{"compound": "CF3C⁻ formation by electron attachment to gas-phase CF3CO with loss of a neutral oxygen atom", "system": "parent molecule: trifluoroacetyl radical", "method": "B2GP-PLYP-D3(BJ)//ωB97X-D3(BJ)", "remark": "not checked against measurements", "0 K thermochemical limit for the reaction [eV]": 5.51}